First-principles data

Q: What does HSE06+BSE give for YSI [R-3m]?
A: The E_b (lowest direct exciton) is 0.436 eV, the spectral position of the lowest-energy bright exciton is 3.273 eV and the refractive index n at 589 nm with electron-hole interaction is 2.437.

Q: What does HSE06+BSE give for KLiO [F-43m]?
A: The E_b (lowest direct exciton) is 0.834 eV, the spectral position of the lowest-energy bright exciton is 3.220 eV and the refractive index n at 589 nm with electron-hole interaction is 2.035.